thermal ALD of Rh on Rh(211) from Rh(CH2CHCH2)3, then H2 (doses: 10 Pa for 2 s then 100 Pa for 10 s, with 5 s purges) was studied in a mean-field microkinetic model on rev-vdW-DF2 (worse than guessing on published processes) (remark: this model missed its lab check; every site acts as a step edge in the model; the precursor already loosens a ligand as it lands; the model has no sink for the precursor's carbon, so any that stays limits growth; no sign that the precursor is stable; the precursor may go on decomposing, so the real window may end far lower; the film may be impure; the window has gaps), where its ALD process window, max. temperature (50–400 °C scanned) equals 400 °C.
Within a mean-field microkinetic model on rev-vdW-DF2 (worse than guessing on published processes), thermal ALD of Ir on Ir(211) from Ir(acac)(CO)2, then O3 (doses: 10 Pa for 2 s then 100 Pa for 10 s, with 5 s purges, acac: acetylacetonate) (remark: this model missed its lab check; every site acts as a step edge in the model; the precursor already loosens a ligand as it lands; the model has no sink for the precursor's carbon, so any that stays limits growth; no sign that the precursor is stable; rests on which adsorbates are assumed to crowd each other; the precursor may go on decomposing, so the real window may end far lower; the film may be impure; near this end, the outcome rests on a by-product's vapour pressure, which is very unsure; near this end, etching may be this functional's error) is found to have an ALD process window, max. temperature (50–400 °C scanned) of 375 °C.
Within a mean-field microkinetic model on r2SCAN+rVV10//rev-vdW-DF2 (worse than guessing on published processes), thermal ALD of Ru on Ru(0001) from [RuCl2(CO)3]2, then O3, then H2 (doses: 10 Pa for 2 s then 100 Pa for 10 s then 100 Pa for 10 s, with 5 s purges) (remark: this model missed its lab check; the model has no sink for the precursor's carbon, so any that stays limits growth; no sign that the precursor is stable; near this end, the outcome rests on a by-product's vapour pressure, which is very unsure) is found to have an ALD process window, max. temperature (50–400 °C scanned) of 375 °C.
Within a mean-field microkinetic model on rev-vdW-DF2 (worse than guessing on published processes), the CpMo(CO)2(allyl)/O2 thermal ALD process for Mo on Mo(321) (doses: 10 Pa for 2 s then 100 Pa for 10 s, with 5 s purges) (remark: this model missed its lab check; every site acts as a step edge in the model; the precursor already loosens a ligand as it lands; the model has no sink for the precursor's carbon, so any that stays limits growth; no sign that the precursor is stable; saturation is unsure, as dense layers rebuild the surface; rests on which adsorbates are assumed to crowd each other; the precursor may go on decomposing, so the real window may end far lower; the film may be impure) is found to have an ALD process window, max. temperature (50–400 °C scanned) of 400 °C.
thermally activated (plasma-free) ALD of MoSi2 on tetragonal MoSi2(112) with Si termination, half-cycles in the order Mo(C6H6)2, SiH3Cl (doses: 10 Pa for 2 s then 100 Pa for 10 s, with 5 s purges) was studied in a mean-field microkinetic model on optB88-vdW//rev-vdW-DF2 (worse than guessing on published processes) (remark: this model missed its lab check; the model has no sink for the precursor's carbon, so any that stays limits growth; no sign that the precursor is stable; some by-products' volatility is assumed; saturation is unsure, as dense layers rebuild the surface), where its ALD process window, max. temperature (50–400 °C scanned) equals 400 °C.